Computed values

compound, system, functional, remark, "minimum migration barrier over directions, relative to the bulk value [eV]", "migration barrier in the easiest direction minus the bulk's, plus the segregation energy [eV]"
diffusion of the pair of substitutional Al and a vacancy on Ta sites along the Σ13 (31-40) twin boundary in WC-type TaN, -, DFT (r2SCAN), not checked against measurements; not relaxed in its magnetic state, -0.50, -2.50
diffusion of the pair of substitutional S and a vacancy on Ru sites along the coincidence interface of RuAl(110) with Ta-terminated WC-type TaN(0001), "matched at 6:10 surface cells, rotated by 24.7°, TaN strained by 1.6% and -0.5%", DFT (PBEsol), "the same calculation in r2SCAN missed its lab check; an idealized interface; the defect's lowest form includes an antisite, and might come apart; a path might leave an antisite behind", 1.66, 0.74